DFT results

DFT-LDA run on AuAg2S2 in C2/m (remark: doubtful: it includes the strain energy of another functional's geometry) finished: ΔH_f = 0.01 eV atom⁻¹
DFT (PBEsol) run on Mg5Co6Al in Immm finished: ΔH_f = 0.13 eV atom⁻¹